Calculations on CH2CCH2 adsorbed on Ni-terminated δ-Ni2Si(100) (axes b < a < c) precovered with 8.6 SiCl per nm² (1.05 nm² cell) with r2SCAN+rVV10//rev-vdW-DF2 (remark: the same calculation in rev-vdW-DF2 missed its lab check on clean surfaces; the layer has a lower arrangement that the search missed) yield an adsorption energy, with more negative values meaning stronger binding of -0.24 eV.

Calculations on ScCp3 adsorbed on Al/Sc-terminated Al3Sc(111) precovered with 6.9 CH3 per nm² (2.03 nm² cell) with RPBE//rev-vdW-DF2 (remark: the same calculation in rev-vdW-DF2 missed its lab check on clean surfaces) yield an adsorption energy, with more negative values meaning stronger binding of 0.36 eV.

Calculations on SiMe3Cl adsorbed on α-cristobalite SiO2(101) with 4.9 Cl per nm² (undissociated, 0.61 molecules/nm²) with RPBE-D3//r2SCAN+rVV10 (remark: not checked against measurements) yield an E_ad (negative values indicate attraction to the surface) of -0.29 eV.

With ωB97M-V//r2SCAN+rVV10, we obtain for CO₂ adsorbed on Cl-terminated Si(111), with one Cl on each top Si atom (undissociated, 0.87 molecules/nm²) (remark: not checked against measurements) an E_ad (negative values indicate attraction to the surface) of -0.14 eV.

Calculations on MgCp2 adsorbed on bare InP(110) (undissociated, 0.68 molecules/nm²) with ωB97M-V//r2SCAN+rVV10 (remark: the same calculation in r2SCAN+rVV10 missed its lab check; partly dissociated, with a bond stretched by over 18%) yield an E_ad (negative values indicate attraction to the surface) of -1.29 eV.

Calculations on OH on clean, adsorbate-free zinc-blende ZnS(110) (undissociated, 0.82 molecules/nm²) with rev-vdW-DF2//r2SCAN+rVV10 (remark: the same calculation in r2SCAN+rVV10 missed its lab check; the gap nearly closes, so it's sensitive to the cell and method) yield an E_ad (negative values indicate attraction to the surface) of -1.53 eV.

With RPBE//rev-vdW-DF2, we obtain for TaBr₅* on TaSi₂(10-12) (Si-terminated) with 7.9 Cl per nm² pre-adsorbed (A = 1.53 nm²) (remark: the same calculation in rev-vdW-DF2 missed its lab check on clean surfaces; the surface itself rearranges; the layer rearranges into a lower form than its reference; may include a further rebuilding of the surface) an adsorption energy, with more negative values meaning stronger binding of 0.40 eV.

With rev-vdW-DF2, we obtain for CO on PtSi(011) (axes b < a < c), Si termination, precovered with 12.7 Pt per nm² (A = 1.58 nm²) (remark: this method missed its lab check on clean surfaces; the surface itself rearranges; the layer rearranges into a lower form than its reference; an adsorbed state may be short-lived; the layer has a lower arrangement that the search missed; the layer is metastable) an adsorption energy, with more negative values meaning stronger binding of -1.89 eV and a weakening of adsorption relative to the clean surface (positive if weaker) of -1.25 eV.

Calculations on H2 adsorbed on Si-terminated tetragonal WSi2(112) precovered with 7.2 F per nm² (1.24 nm² cell) with r2SCAN+rVV10//rev-vdW-DF2 (remark: the same calculation in rev-vdW-DF2 missed its lab check on clean surfaces; the surface itself rearranges; may include a further rebuilding of the surface) yield an adsorption energy, with more negative values meaning stronger binding of -0.09 eV and a weakening of adsorption relative to the clean surface (positive if weaker) of -0.03 eV.

With ωB97M-V//r2SCAN+rVV10, we obtain for MoF₆ adsorbed on the clean GaN(10-10) surface (undissociated, 1.01 molecules/nm²) (remark: not checked against measurements) an E_ad (negative values indicate attraction to the surface) of -2.92 eV.

Calculations on Al/Cu-terminated θ-CuAl₂(101) with adsorbed cyclo[CH₂CHCHCH₂CHCHCHCH] with RPBE//rev-vdW-DF2 (remark: the same calculation in rev-vdW-DF2 missed its lab check; the surface itself rearranges) yield an adsorption energy, with more negative values meaning stronger binding of 0.31 eV and an E_form using CH₄ gas and H₂ gas as references of 10.80 eV.

With RPBE//rev-vdW-DF2, we obtain for SiH₃N(CH₃)₂(ads) on Ti₅Si₃(0001) with Si/Ti termination (remark: the same calculation in rev-vdW-DF2 missed its lab check; the program warned about an electronic state) an adsorption energy, with more negative values meaning stronger binding of -1.79 eV and an E_f (vs. CH₄(g), NH₃(g), SiH₄(g), H₂(g)) of 0.34 eV.

With r2SCAN+rVV10//rev-vdW-DF2, we obtain for TiBr₄(ads) on Al₃Ti(110) with Al termination and a precoverage of 17.1 Al/nm² (A = 1.4 nm²) (remark: the same calculation in rev-vdW-DF2 missed its lab check on clean surfaces) an adsorption energy, with more negative values meaning stronger binding of -0.67 eV.

Calculations on MoI₄ adsorbed on I-precovered Mo(110) with 5.3 I atoms per nm² (A = 1.12 nm²) with r2SCAN+rVV10//rev-vdW-DF2 (remark: the same calculation in rev-vdW-DF2 missed its lab check on clean surfaces; an adsorbed state may be short-lived) yield an adsorption energy, with more negative values meaning stronger binding of -0.69 eV.

With ωB97M-V//r2SCAN+rVV10, we obtain for HNMe2 adsorbed on hydroxylated MgO(111), with 13.1 bridging OH per nm² (undissociated, 1.09 molecules/nm²) (remark: not checked against measurements) an E_ad (negative values indicate attraction to the surface) of -0.46 eV.

With r2SCAN+rVV10//rev-vdW-DF2, we obtain for SiH₄ adsorbed on Si-terminated CoSi₂(111) precovered with 2.7 cyclopentadienyl (Cp) per nm² (A = 1.49 nm²) (remark: the same calculation in rev-vdW-DF2 missed its lab check on clean surfaces; the search may have missed a lower arrangement of the layer) an adsorption energy, with more negative values meaning stronger binding of -0.24 eV.

Calculations on adsorbed O₃ on Cu(100) with a c(2×2) Cl overlayer at 0.5 ML coverage in four-fold hollow sites (undissociated, 0.99 molecules/nm²) with vdW-DF2 (remark: not checked against measurements; at best metastable, as a reacted form is lower in r2SCAN+rVV10; a bond of the surface opens) yield an E_ad (negative values indicate attraction to the surface) of -0.88 eV.

Calculations on CH₃Cl(ads) on RuAl(110) with Al/Ru termination with optB88-vdW//rev-vdW-DF2 (remark: the same calculation in rev-vdW-DF2 missed its lab check) yield an adsorption energy, with more negative values meaning stronger binding of -0.70 eV and a formation energy referenced to gas-phase CH₄, HCl and H₂ of 0.13 eV.

With RPBE-D3//r2SCAN+rVV10, we obtain for NH₂ adsorbate on 4H-SiC(000-1) with a complete C–H termination layer (undissociated, 1.02 molecules/nm²) (remark: not checked against measurements; at best metastable, as a reacted form is lower in r2SCAN+rVV10; a bond of the surface opens) an E_ad (negative values indicate attraction to the surface) of -0.48 eV.

Calculations on Pt(MeCp)Me3 adsorbed on amorphous InGaZnO4 with 6.9 OH per nm² (undissociated, 0.86 molecules/nm²) with rev-vdW-DF2//r2SCAN+rVV10 (remark: not checked against measurements; partly dissociated, with a bond stretched by over 18%; one small patch, and a learned potential made the glass; the surface is metastable, as it has a lower form; a bond of the surface opens) yield an E_ad (negative values indicate attraction to the surface) of -0.71 eV.

Calculations on CH3CHNCH3 adsorbed on Al/Cu-terminated η2-CuAl(001) (axes b < c < a) with optB88-vdW//rev-vdW-DF2 (remark: the same calculation in rev-vdW-DF2 missed its lab check) yield an adsorption energy, with more negative values meaning stronger binding of -1.96 eV and a formation energy referenced to gas-phase CH₄, NH₃ and H₂ of 1.45 eV.

With r2SCAN+rVV10//rev-vdW-DF2, we obtain for SiH₃CH₃ adsorbed on Si-terminated tetragonal MoSi₂(112) precovered with 4.0 N(CH₃)₂ per nm² (A = 1.24 nm²) (remark: the same calculation in rev-vdW-DF2 missed its lab check on clean surfaces) an adsorption energy, with more negative values meaning stronger binding of -0.31 eV and a weakening of adsorption relative to the clean surface (positive if weaker) of 0.01 eV.

Calculations on (CH₃)₃CNH₂ adsorbate on Ru(0001) predosed with 1.3 dmpd per square nanometre (1.59 nm² cell, dmpd: 2,4-dimethylpentadienyl) with RPBE//rev-vdW-DF2 (remark: the same calculation in rev-vdW-DF2 missed its lab check on clean surfaces) yield an adsorption energy, with more negative values meaning stronger binding of -0.05 eV.

With r2SCAN+rVV10//rev-vdW-DF2, we obtain for N₂H₄ on PF₃/Ir(111) at a precoverage of 2.9 PF₃/nm² (A = 1.03 nm²) (remark: the same calculation in rev-vdW-DF2 missed its lab check on clean surfaces) an adsorption energy, with more negative values meaning stronger binding of -2.00 eV and a weakening of adsorption relative to the clean surface (positive if weaker) of 0.00 eV.

With r2SCAN+rVV10, we obtain for B₂H₆ over fluorinated rutile SnO₂(110) bearing F at 4.7 nm⁻² in terminal and 4.7 nm⁻² in bridging sites (undissociated, 0.78 molecules/nm²) (remark: not checked against measurements; depends on the slab's thickness; at best metastable, as a reacted form is lower in r2SCAN+rVV10) an E_ad (negative values indicate attraction to the surface) of -0.28 eV.

With rev-vdW-DF2//r2SCAN+rVV10, we obtain for CF₄ on the pristine bixbyite Y₂O₃ (111) surface (undissociated, 0.52 molecules/nm²) (remark: not checked against measurements) an E_ad (negative values indicate attraction to the surface) of -0.28 eV.

Calculations on HCHO on CO/Rh(111) at a precoverage of 9.9 CO/nm² (A = 1.01 nm²) with rev-vdW-DF2 (remark: this method missed its lab check on clean surfaces) yield an adsorption energy, with more negative values meaning stronger binding of -0.78 eV and a weakening of adsorption relative to the clean surface (positive if weaker) of 0.35 eV.

With r2SCAN+rVV10//rev-vdW-DF2, we obtain for Ti(N(CH3)2)4 adsorbed on Si-terminated C54-TiSi2(111) precovered with 3.9 N(CH3)2 per nm² (A = 1.82 nm²) (remark: the same calculation in rev-vdW-DF2 missed its lab check on clean surfaces; the search may have missed a lower arrangement of the layer) an adsorption energy, with more negative values meaning stronger binding of -0.64 eV.

With rev-vdW-DF2, we obtain for HCl adsorbed on Si-terminated IrSi(011) (axes b < a < c) precovered with 10.2 P per nm² (1.57 nm² cell) (remark: this method missed its lab check on clean surfaces) an adsorption energy, with more negative values meaning stronger binding of -0.26 eV and a weakening of adsorption relative to the clean surface (positive if weaker) of 0.08 eV.

Calculations on MoO₂Cl₂ adsorbed on H-terminated Ge(110), with one H on each top Ge atom (undissociated, 0.74 molecules/nm²) with r2SCAN+rVV10 (remark: not checked against measurements) yield an E_ad (negative values indicate attraction to the surface) of -0.37 eV.

Calculations on adsorbed SiH₃Cl on CoSi(100) (mixed Co/Si termination, CH₂CHCH₂ precoverage 3.4 nm⁻²) (A = 1.17 nm²) with optB88-vdW//rev-vdW-DF2 (remark: the same calculation in rev-vdW-DF2 missed its lab check on clean surfaces; the layer rearranges into a higher form than its reference, and a lower one may exist; it may split as it lands) yield an adsorption energy, with more negative values meaning stronger binding of -0.88 eV and a weakening of adsorption relative to the clean surface (positive if weaker) of 0.61 eV.

With rev-vdW-DF2, we obtain for MoOBr adsorbed on Si-terminated Mo3Si(110) precovered with 17.7 Si per nm² (1.35 nm² cell) (remark: this method missed its lab check on clean surfaces; the surface itself rearranges; the search may have missed a lower arrangement of the layer) an adsorption energy, with more negative values meaning stronger binding of -5.27 eV and a weakening of adsorption relative to the clean surface (positive if weaker) of 0.00 eV.